r2SCAN+rVV10 run on TiTeSe4 (C2/m) finished: elastic stiffness constant C11 = 32.1 GPa, elastic stiffness constant C12 = 10.0 GPa, elastic stiffness constant C13 = 14.8 GPa, elastic stiffness constant C22 = 105 GPa, elastic stiffness constant C23 = 25.4 GPa, elastic stiffness constant C33 = 111 GPa
r2SCAN+rVV10 run on Sr3Pd3Bi4 (I-43d) finished: elastic stiffness constant C11 = 72.2 GPa, elastic stiffness constant C12 = 47.6 GPa, elastic stiffness constant C44 = 7.4 GPa
r2SCAN+rVV10 run on tantalum(IV) sulfide (R-3m) finished: elastic stiffness constant C11 = 177 GPa, elastic stiffness constant C12 = 39.4 GPa, elastic stiffness constant C13 = 10.4 GPa, elastic stiffness constant C33 = 50.6 GPa, elastic stiffness constant C44 = 7.7 GPa, elastic stiffness constant C14 = -0.5 GPa
r2SCAN run on TmAgPb (P-62m) finished: elastic stiffness constant C11 = 116 GPa, elastic stiffness constant C12 = 47.4 GPa, elastic stiffness constant C13 = 61.6 GPa, elastic stiffness constant C33 = 115 GPa, elastic stiffness constant C44 = 43.1 GPa
r2SCAN run on Y2Ru3Al (R-3m) finished: elastic stiffness constant C11 = 227 GPa, elastic stiffness constant C12 = 123 GPa, elastic stiffness constant C13 = 95.7 GPa, elastic stiffness constant C33 = 202 GPa, elastic stiffness constant C44 = 31.8 GPa, elastic stiffness constant C14 = 9.3 GPa
r2SCAN run on α-silver vanadium trioxide finished: elastic stiffness constant C46 = -5.4 GPa
r2SCAN run on Zr6CuAs2 (P-62m) finished: elastic stiffness constant C11 = 223 GPa, elastic stiffness constant C12 = 89.0 GPa, elastic stiffness constant C13 = 82.2 GPa, elastic stiffness constant C33 = 194 GPa, elastic stiffness constant C44 = 81.8 GPa
r2SCAN+U run on Bi12MnO20 (C2) finished: elastic stiffness constant C44 = 25.4 GPa, elastic stiffness constant C55 = 43.9 GPa, elastic stiffness constant C66 = 24.5 GPa, elastic stiffness constant C15 = 0.7 GPa, elastic stiffness constant C25 = -4.0 GPa, elastic stiffness constant C35 = 0.6 GPa
r2SCAN run on Mn (Im-3m) finished: elastic stiffness constant C11 = 114 GPa, elastic stiffness constant C12 = 62.1 GPa, elastic stiffness constant C44 = 88.9 GPa
r2SCAN+rVV10 run on C21H19P (P1) finished: elastic stiffness constant C45 = -0.7 GPa, elastic stiffness constant C46 = 1.0 GPa, elastic stiffness constant C56 = 0.0 GPa
r2SCAN+rVV10 run on C14H32I4P2Se2 (P-1) finished: elastic stiffness constant C11 = 22.3 GPa, elastic stiffness constant C12 = 5.1 GPa, elastic stiffness constant C13 = 8.8 GPa, elastic stiffness constant C22 = 13.5 GPa, elastic stiffness constant C23 = 7.8 GPa, elastic stiffness constant C33 = 21.4 GPa
r2SCAN+rVV10 run on La3AlSe6 (Cmc21) finished: elastic stiffness constant C11 = 94.2 GPa, elastic stiffness constant C12 = 35.5 GPa, elastic stiffness constant C13 = 39.4 GPa, elastic stiffness constant C22 = 82.0 GPa, elastic stiffness constant C23 = 31.7 GPa, elastic stiffness constant C33 = 96.7 GPa
r2SCAN+rVV10 run on Sr2Ca2SbAsO (I4mm) finished: elastic stiffness constant C11 = 113 GPa, elastic stiffness constant C12 = 32.5 GPa, elastic stiffness constant C13 = 25.5 GPa, elastic stiffness constant C33 = 93.4 GPa, elastic stiffness constant C44 = 33.4 GPa, elastic stiffness constant C66 = 52.4 GPa
r2SCAN run on D022 HfGa3 (I4/mmm) finished: elastic stiffness constant C11 = 204 GPa, elastic stiffness constant C12 = 98.7 GPa, elastic stiffness constant C13 = 54.0 GPa, elastic stiffness constant C33 = 208 GPa, elastic stiffness constant C44 = 83.9 GPa, elastic stiffness constant C66 = 125 GPa
r2SCAN+rVV10 run on CdC10N2H8I2 (Cmmm) (remark: elastically unstable) finished: elastic stiffness constant C44 = -1.0 GPa, elastic stiffness constant C55 = 0.7 GPa, elastic stiffness constant C66 = 3.4 GPa
r2SCAN run on In2Ga4Al (Cmmm) finished: elastic stiffness constant C44 = -0.3 GPa, elastic stiffness constant C55 = 0.3 GPa, elastic stiffness constant C66 = 9.0 GPa
r2SCAN+rVV10 run on C30H32N2 (P-1) finished: elastic stiffness constant C45 = -4.0 GPa, elastic stiffness constant C46 = -0.9 GPa, elastic stiffness constant C56 = -2.1 GPa
r2SCAN+U run on Mn4Ta2O9 (Cc) finished: elastic stiffness constant C44 = 59.8 GPa, elastic stiffness constant C55 = 59.4 GPa, elastic stiffness constant C66 = 68.7 GPa, elastic stiffness constant C15 = 2.5 GPa, elastic stiffness constant C25 = 16.0 GPa, elastic stiffness constant C35 = 6.4 GPa
r2SCAN run on MnFe3Te4 (Cm) finished: elastic stiffness constant C46 = -0.7 GPa
r2SCAN+rVV10 run on C10H8F3LiN4O (P-1) finished: elastic stiffness constant C45 = 0.7 GPa, elastic stiffness constant C46 = -2.2 GPa, elastic stiffness constant C56 = 0.0 GPa
r2SCAN run on Sr2Rh12Si7 (P-6) finished: elastic stiffness constant C11 = 267 GPa, elastic stiffness constant C12 = 139 GPa, elastic stiffness constant C13 = 147 GPa, elastic stiffness constant C33 = 254 GPa, elastic stiffness constant C44 = 110 GPa
r2SCAN run on MgFeCo2C (C2/m) finished: elastic stiffness constant C44 = 73.5 GPa, elastic stiffness constant C55 = 77.2 GPa, elastic stiffness constant C66 = 115 GPa, elastic stiffness constant C15 = -3.1 GPa, elastic stiffness constant C25 = 17.8 GPa, elastic stiffness constant C35 = -9.6 GPa
r2SCAN+rVV10 run on BaPt(CN)4·4H2O (C2/c) finished: elastic stiffness constant C44 = 7.2 GPa, elastic stiffness constant C55 = 10.1 GPa, elastic stiffness constant C66 = 10.0 GPa, elastic stiffness constant C15 = 9.2 GPa, elastic stiffness constant C25 = 1.0 GPa, elastic stiffness constant C35 = 1.2 GPa
r2SCAN run on Sc5Ge2Bi (I4/mcm) finished: elastic stiffness constant C11 = 146 GPa, elastic stiffness constant C12 = 26.2 GPa, elastic stiffness constant C13 = 58.1 GPa, elastic stiffness constant C33 = 112 GPa, elastic stiffness constant C44 = 56.9 GPa, elastic stiffness constant C66 = 41.1 GPa
r2SCAN+rVV10 run on CuC6O6S2F4·6H2O (P-1) finished: elastic stiffness constant C11 = 36.8 GPa, elastic stiffness constant C12 = 18.0 GPa, elastic stiffness constant C13 = 18.2 GPa, elastic stiffness constant C22 = 45.9 GPa, elastic stiffness constant C23 = 18.1 GPa, elastic stiffness constant C33 = 28.3 GPa
r2SCAN+U run on CuCrV4O12 (C2) finished: elastic stiffness constant C46 = -3.7 GPa
r2SCAN run on V3Se4 (C2/m) finished: elastic stiffness constant C11 = 140 GPa, elastic stiffness constant C12 = 36.8 GPa, elastic stiffness constant C13 = 38.3 GPa, elastic stiffness constant C22 = 124 GPa, elastic stiffness constant C23 = 43.3 GPa, elastic stiffness constant C33 = 152 GPa
r2SCAN run on fcc indium metal finished: elastic stiffness constant C11 = 41.8 GPa, elastic stiffness constant C12 = 42.7 GPa, elastic stiffness constant C44 = 4.1 GPa
r2SCAN run on Li2MgPb (Fm-3m) finished: elastic stiffness constant C11 = 41.8 GPa, elastic stiffness constant C12 = 28.3 GPa, elastic stiffness constant C44 = 43.9 GPa
r2SCAN run on Ti3MoC3 (Cmcm) finished: elastic stiffness constant C11 = 495 GPa, elastic stiffness constant C12 = 142 GPa, elastic stiffness constant C13 = 121 GPa, elastic stiffness constant C22 = 476 GPa, elastic stiffness constant C23 = 125 GPa, elastic stiffness constant C33 = 466 GPa
r2SCAN run on Cs3Cu8Se6 (C2/m) finished: elastic stiffness constant C44 = 12.2 GPa, elastic stiffness constant C55 = 11.6 GPa, elastic stiffness constant C66 = 19.2 GPa, elastic stiffness constant C15 = 2.6 GPa, elastic stiffness constant C25 = 0.7 GPa, elastic stiffness constant C35 = 3.2 GPa
r2SCAN run on NbFe3Al2 (C2/m) finished: elastic stiffness constant C46 = 34.9 GPa